According to HSE06 ΔSCF on r2SCAN geometries, an O atom (neighbours Ga at 1.86 Å (which has 4 O), Zn at 1.96 Å (5 O), In at 2.22 Å (6 O), In at 2.30 Å (5 O); 1.55 Å from the defect) at an O vacancy (charge +2; the missing O was bonded to 3 In and 1 Zn; nearest metals In at 1.8 Å, Zn at 2.2 Å, In at 2.4 Å, In at 2.6 Å and Zn at 3.3 Å) in melt-quenched amorphous InGaZnO4 (quench rate 270 K/ps) (remark: not checked against measurements; a learned potential made the glass; includes a lasting rearrangement of the glass; without the cell's charged background, about 0.2 eV higher per unit of positive charge) has an O 1s core-level shift (CLS) from the mean O binding energy in the pristine film of 0.90 eV.